DFT results

Compound & Case & Functional & Remark & Defect transition level above the valence band of Si$_{0.75}$Ge$_{0.25}$ for charge +2 → +1, without lattice relaxation after the transition [eV] & Structural relaxation energy after vertical charging, q = +2 to q = +1 [eV] & Defect transition level above the valence band of Si$_{0.75}$Ge$_{0.25}$ for charge +1 → +2, without lattice relaxation after the transition [eV] & Structural relaxation energy after vertical charging, q = +1 to q = +2 [eV] & ΔQ (+2/+1) [amu^½ Å] \\
\hline
a Si vacancy near the interface of SiO2 on Si0.75Ge0.25(110) strained to Si & 8.7 Å into the Si0.75Ge0.25 from interface 1, at a site bonded to 4 Si & HSE06 & one site in one model; one charge is only metastable; a nearby site is lower; a lower state of another sort isn't counted; not converged with the cell's size; this method missed its lab check & -0.16 & 0.19 & -0.51 & 0.17 & 5.5 \\